Computed values

Formula, Space group, System, Theory, Remark, Result
anatase TiO₂ supercell of 8 formula units with 1 Zn and 2 Ta substituting for Ti, -, "lowest arrangement found, stress-free, space group Cm, the ideal anatase cell's axes a ≤ b", PBEsol on r2SCAN+rVV10 geometries, not checked against measurements, mean Born effective charge of Zn along a 2.63 e; mean Born effective charge of Zn along b 2.62 e; mean Born effective charge of Zn along c 2.81 e; mean Born effective charge of O along a -3.07 e; mean Born effective charge of O along b -3.06 e; mean Born effective charge of O along c -2.67 e
Cu, Fm-3m, "Si migration by the vacancy mechanism, path: the lowest for long-range travel, on Cu's site, paired with a vacancy of Cu", DFT-PBEsol, a rival form or path lies close; this method missed its lab check, migration volume (positive if pressure raises the barrier) 1.8 Å³; slope of the migration barrier with tensile biaxial strain in the (111) plane (minimum over orientations) -33 meV/%; slope of the migration barrier with tensile biaxial strain in the (111) plane (maximum over orientations) -14 meV/%; slope of the migration barrier with tensile strain under uniaxial stress along [100] (minimum over orientations) -55 meV/%; slope of the migration barrier with tensile strain under uniaxial stress along [100] (maximum over orientations) 23 meV/%